Computed values

rhombohedral SnGe4STe4 (R3m), +1.5% [11-20] uniaxial strain; rev-vdW-DF2; mean lateral strain ε_lat: -0.472 %
rhombohedral Zr4HfN5 (R-3m), +3% [0001] uniaxial strain; DFT-PBE; mean lateral strain ε_lat: -0.843 %
tetragonal AlIn6As7 (I-4m2), -1.5% [110] uniaxial strain; DFT-PBEsol; mean lateral strain ε_lat: 0.544 %
trigonal Sc2Ge2Te5 (P-3m1), -3.6% [0001] uniaxial strain; rev-vdW-DF2; mean lateral strain ε_lat: 0.897 %
tetragonal RuTiO4 (P-42_1m), +1% [001] uniaxial strain; DFT-PBE; mean lateral strain ε_lat: -0.365 %
hexagonal VInP2Br2 (P-6m2), -3% [1-100] uniaxial strain; PBE+D3(BJ); mean lateral strain ε_lat: 0.951 %
Ni4AgCuSn2 (R-3m), +0.75% uniaxial strain along [0001]; DFT-PBEsol; mean lateral strain ε_lat: -0.202 %
tetragonal NbFePb2O6 (P4/mmm), -1% [001] uniaxial strain; DFT-PBE (remark: not the ground state); mean lateral strain ε_lat: 0.231 %
anatase TiO2 (I4_1/amd), +0.5% [110] uniaxial strain; DFT-PBE; mean lateral strain ε_lat: -0.209 %
rhombohedral InAlN2 (R-3m), +1.5% [0001] uniaxial strain; DFT (LDA); mean lateral strain ε_lat: -0.251 %
trigonal Al2YSi2 (P-3m1), +2.4% [1-100] uniaxial strain; DFT-r2SCAN; mean lateral strain ε_lat: -0.649 %
hexagonal SnGaMn6 (P-6m2), -1.6% [0001] uniaxial strain; DFT-PBEsol; mean lateral strain ε_lat: 0.364 %